Computed values

At the rev-vdW-DF2//r2SCAN+rVV10 level, tricarbonyl(2,3-dimethylbutadiene)ruthenium adsorbed on amorphous Si3N4 with 4.3 NH2 and 4.3 NH per nm² (undissociated, 0.86 molecules/nm²) (remark: not checked against measurements; one small patch, and a learned potential made the glass; the surface is metastable, as it has a lower form) shows an adsorption energy (negative if bound) of -0.62 eV.
At the rev-vdW-DF2//r2SCAN+rVV10 level, HfCp(NMe2)3 adsorbed on bare bixbyite Y2O3(111) (coverage 0.52 per nm², intact) (remark: not checked against measurements) shows an adsorption energy (negative if bound) of -2.35 eV.
At the r2SCAN+rVV10 level, hexafluorobutadiene adsorbed on hydroxylated hexagonal La2O3(0001), with 10.0 OH per nm² (undissociated, 0.83 molecules/nm²) (remark: not checked against measurements; one of several forms of this termination; the surface is metastable, as it has a lower form; a bond of the surface opens) shows an adsorption energy (negative if bound) of -1.72 eV.
According to vdW-DF2, MeOH adsorbed on bare β-Mo2N(001) (undissociated, 0.69 molecules/nm²) (remark: the same calculation in r2SCAN+rVV10 missed its lab check; the surface is metastable, as it has a lower form) has an adsorption energy (negative if bound) of -0.85 eV.
At the r2SCAN+rVV10 level, adsorbed TiCl$_4$ on bare Ta(110) (undissociated, 0.81 molecules/nm²) (remark: this method missed its lab check) shows an adsorption energy (negative if bound) of -4.75 eV.
At the RPBE//rev-vdW-DF2 level, adsorbed CH$_3$Cl on Al-terminated Al$_3$Ti(110) (remark: the same calculation in rev-vdW-DF2 missed its lab check) shows an adsorption energy (negative if bound) of 0.04 eV and a formation energy (against CH4(g), HCl(g) and H2(g)) of 0.98 eV.
At the RPBE//rev-vdW-DF2 level, CH$_2$CCH$_2$ adsorbed on the N termination of epsilon-TaN(10$\bar{1}$1) (remark: the same calculation in rev-vdW-DF2 missed its lab check) shows an adsorption energy (negative if bound) of -2.33 eV and a formation energy (against CH4(g) and H2(g)) of 2.52 eV.
At the CCSD(T)-corrected RPA+rSE//r2SCAN+rVV10 level, aniline adsorbed on α-cristobalite SiO2(101) with 4.9 single silanols per nm² (undissociated, 0.61 molecules/nm²) (remark: this method missed its lab check) shows an adsorption energy (negative if bound) of -0.79 eV.
At the r2SCAN+rVV10 level, AlMe2Cl adsorbed on bare Pt(111) (coverage 0.94 per nm², intact) (remark: this method missed its lab check; partly dissociated, with a bond stretched by over 18%; counts from the monomer, though the vapour can be largely dimers) shows an adsorption energy (negative if bound) of -2.72 eV.
According to r2SCAN+rVV10//rev-vdW-DF2, H$_2$/Ir(211) (remark: the same calculation in rev-vdW-DF2 missed its lab check; some starts fell apart, so it may be short-lived) has an adsorption energy (negative if bound) of -0.07 eV.
According to RPBE//rev-vdW-DF2, AlCl2F adsorbed on the Al/Ir termination of IrAl(110) (remark: the same calculation in rev-vdW-DF2 missed its lab check) has an adsorption energy (negative if bound) of -1.31 eV and a formation energy (against Al(s), HCl(g), HF(g) and H2(g)) of -4.42 eV.
According to r2SCAN+rVV10, MoO$_2$Cl$_2$/Si(111):H, with each top-layer Si bonded to a single H (undissociated, 0.87 molecules/nm²) (remark: not checked against measurements; at best metastable, as a reacted form is lower in r2SCAN+rVV10) has an adsorption energy (negative if bound) of -0.30 eV.
At the rev-vdW-DF2//r2SCAN+rVV10 level, fluorinated m-ZrO$_2$($\bar{1}$11) (18.0 F/nm²) with adsorbed HBr (undissociated, 0.75 molecules/nm²) (remark: not checked against measurements; the surface is metastable, as it has a lower form) shows an adsorption energy (negative if bound) of -0.27 eV.
At the r2SCAN+rVV10 level, MoO$_2$Cl$_2$ adsorbed on fluorinated β-Ga$_2$O$_3$(010) with 2.9 terminal and 8.7 bridging F per nm² (undissociated, 0.73 molecules/nm²) (remark: not checked against measurements; the surface is metastable, as it has a lower form) shows an adsorption energy (negative if bound) of -1.75 eV.
According to rev-vdW-DF2//r2SCAN+rVV10, W(CO)$_6$ on 2×1-reconstructed Si$_{0.5}$Ge$_{0.5}$(100) with both atoms of each dimer capped by one H (undissociated, 0.82 molecules/nm²) (remark: not checked against measurements; one random arrangement of the alloy) has an adsorption energy (negative if bound) of -0.37 eV.
According to RPBE//rev-vdW-DF2, ZrBr4 adsorbed on Si-terminated ZrSi2(021) (axes c < a < b) (remark: the same calculation in rev-vdW-DF2 missed its lab check) has an adsorption energy (negative if bound) of -0.05 eV and a formation energy (against Zr(s), HBr(g) and H2(g)) of -5.59 eV.
According to rev-vdW-DF2, AlCl3 adsorbed on Cu(111) (remark: this method missed its lab check) has an adsorption energy (negative if bound) of -1.29 eV and a formation energy (against Al(s), HCl(g) and H2(g)) of -4.29 eV.
At the r2SCAN+rVV10//rev-vdW-DF2 level, SiH3Cl adsorbed on Si/Ti-terminated Ti5Si3(0001) (remark: the same calculation in rev-vdW-DF2 missed its lab check; run without spin, with rev-vdW-DF2's change with spin added; the program warned about an electronic state) shows an adsorption energy (negative if bound) of -2.79 eV and a formation energy (against SiH4(g), HCl(g) and H2(g)) of -3.58 eV.
At the HSE06-D3//r2SCAN+rVV10 level, hydroxylated monoclinic HfO$_2$($\bar{1}$11) (2.3 terminal OH and 2.3 bridging OH per nm²) with adsorbed Br$_2$ (undissociated, 0.76 molecules/nm²) (remark: not checked against measurements) shows an adsorption energy (negative if bound) of -0.92 eV.
According to rev-vdW-DF2, MeSO3H adsorbed on bare W(110) (undissociated, 0.88 molecules/nm²) (remark: the same calculation in r2SCAN+rVV10 missed its lab check; at best metastable, as a reacted form is lower in r2SCAN+rVV10) has an adsorption energy (negative if bound) of -1.01 eV.
At the optB88-vdW//rev-vdW-DF2 level, Al(C$_2$H$_5$)$_3$(ads) on RuAl(100) (Al-term., 4.7 C$_2$H$_5$/nm² preadsorbed) (supercell area of 1.07 nm²) (remark: the same calculation in rev-vdW-DF2 missed its lab check on clean surfaces) shows an adsorption energy (negative if bound) of -0.93 eV.
At the ωB97M-V//r2SCAN+rVV10 level, Ru(acac)3 adsorbed on 4H-SiC(0001), with one OH on each top Si atom (undissociated, 0.56 molecules/nm²) (remark: not checked against measurements; an idealized termination) shows an adsorption energy (negative if bound) of -0.82 eV.
According to ωB97M-V//r2SCAN+rVV10, H$_2$O/Cl-covered GaN(0001), 3 Cl per 4 top Ga (undissociated, 0.95 molecules/nm²) (remark: not checked against measurements; distant slab atoms move, so it may depend on the cell's size; the slab has an unscreened polarization field) has an adsorption energy (negative if bound) of -1.01 eV.
According to rev-vdW-DF2, cyclo[CH2CH2CH2CH2CHCH] adsorbed on Si/Ti-terminated C54-TiSi2(131) (axes a < b < c) (remark: this method missed its lab check) has an adsorption energy (negative if bound) of -1.17 eV and a formation energy (against CH4(g) and H2(g)) of 4.06 eV.
According to optB88-vdW//rev-vdW-DF2, Hdmap adsorbed on Ni-terminated δ-Ni2Si(100) (axes b < a < c) (Hdmap: 1-dimethylamino-2-propanol) (remark: the same calculation in rev-vdW-DF2 missed its lab check) has an adsorption energy (negative if bound) of -1.87 eV and a formation energy (against CH4(g), H2O(g), NH3(g) and H2(g)) of 2.62 eV.
According to optB88-vdW//rev-vdW-DF2, surface-bound SiCl$_2$ on silicon-terminated tetragonal MoSi$_2$(112) (remark: the same calculation in rev-vdW-DF2 missed its lab check) has an adsorption energy (negative if bound) of -2.11 eV and a formation energy (against HCl(g), SiH4(g) and H2(g)) of -2.36 eV.
According to r2SCAN+rVV10, W(CO)6 adsorbed on a free monolayer of MoS2 (coverage 0.72 per nm², intact) (remark: not checked against measurements) has an adsorption energy (negative if bound) of -0.37 eV.
At the r2SCAN+rVV10 level, PhSH adsorbed on bare Ru(0001) (undissociated, 0.99 molecules/nm²) (remark: this method missed its lab check; at best metastable, as a reacted form is lower in r2SCAN+rVV10) shows an adsorption energy (negative if bound) of -3.64 eV.
At the rev-vdW-DF2//r2SCAN+rVV10 level, 1,3-cyclohexadiene adsorbed on hydroxylated α-Al2O3(0001), with 15.3 bridging OH per nm² (undissociated, 0.73 molecules/nm²) (remark: not checked against measurements) shows an adsorption energy (negative if bound) of -0.53 eV.
At the HSE06-D3//r2SCAN+rVV10 level, C$_2$H$_6$ on a Ge(100)-(2×1) slab whose dimer atoms each carry one H (undissociated, 0.78 molecules/nm²) (remark: not checked against measurements) shows an adsorption energy (negative if bound) of -0.25 eV.
At the r2SCAN+rVV10//rev-vdW-DF2 level, Rh(EtCp)(chd) adsorbed on Rh(111) (chd: 1,3-cyclohexadiene) (remark: the same calculation in rev-vdW-DF2 missed its lab check; the slab's lower magnetic state isn't used) shows an adsorption energy (negative if bound) of -1.91 eV and a formation energy (against Rh(s), CH4(g) and H2(g)) of 13.48 eV.
According to HSE06-D3//r2SCAN+rVV10, NH3 adsorbed on AlN(0001), with NH2 on three in four of the top Al atoms and NH3 on the rest (undissociated, 1.00 molecules/nm²) (remark: not checked against measurements; the slab has an unscreened polarization field) has an adsorption energy (negative if bound) of -0.25 eV.